Crystal  Symmetry  Case  Functional  Minimum P–Se interatomic distance in charge state +3 [Å]  Distance of the P atom from the lattice site, charge +3 [Å]  Minimum P–Se interatomic distance in charge state +2 [Å]  Distance of the P atom from the lattice site, charge +2 [Å]  Minimum P–Se interatomic distance in charge state +1 [Å]  Distance of the P atom from the lattice site, charge +1 [Å]
MgZn$_7$Se$_8$  F$\bar{4}$3m  P substituting for Zn, an ordered alloy, on the 24g site with 4 Se neighbours at a mean 2.46 Å  DD-RSH-CAM  2.24  0.02  2.32  0.02  2.40  0.09